DFT results

Cl diffusion along the Σ13 (320)[001] symmetric tilt grain boundary in fcc Cu | PBEsol (remark: the same calculation in r2SCAN missed its lab check) | energy of Cl in the substitutional position above its ground-state configuration there 0.22 eV | relative energy of the substitutional Cl–vacancy pair on Cu sites, referenced to the most stable Cl state there 0.00 eV | energy difference between the Cl interstitial or interstitialcy and the most stable state of Cl there 0.44 eV
Cl diffusion along the Σ5 (001) twist grain boundary in fcc Rh | PBEsol (remark: the same calculation in r2SCAN missed its lab check) | energy of Cl in the substitutional position above its ground-state configuration there 0.00 eV | relative energy of the substitutional Cl–vacancy pair on Rh sites, referenced to the most stable Cl state there 0.47 eV
Cl diffusion along the (11-21)[1-100] symmetric tilt grain boundary in hcp Ru | r2SCAN (remark: this method missed its lab check) | energy of Cl in the substitutional position above its ground-state configuration there 0.00 eV | relative energy of the substitutional Cl–vacancy pair on Ru sites, referenced to the most stable Cl state there 0.65 eV | energy difference between the Cl interstitial or interstitialcy and the most stable state of Cl there 2.72 eV
Cl diffusion along the coincidence interface of Ir(111) with N-terminated wurtzite AlN(000-1), 4:3 supercell match, relative rotation 30°, with the strain (1% and 1%) applied to AlN | r2SCAN (remark: this method missed its lab check; an idealized interface) | energy of Cl in the substitutional position above its ground-state configuration there 0.06 eV | energy difference between the Cl interstitial or interstitialcy and the most stable state of Cl there 0.00 eV